clean RuAl(110) surface, surface Ru atom (bonded to 6 Al and 4 Ru, and to Si and Cl of the adsorbate; 0.2 Å above the adsorbate-free surface's top heavy atom; one of 2 alike) beside reacted SiMeCl3 (split into CH3Si (on Al and Ru) and 3 × Cl (on Al and Ru)), coverage = 1.00/nm2
functional: r2SCAN ΔSCF on r2SCAN+rVV10 geometries
remark: its lab check passed, but had no case like this; other products may be lower
ΔEB(Ru 3d5/2) relative to the substrate line: 0.45 eV
Ru 3d5/2 core-level shift excluding final-state screening, relative to the same line of the substrate: 0.42 eV
core-hole screening contribution to the Ru 3d5/2 BE shift relative to the substrate signal: 0.03 eV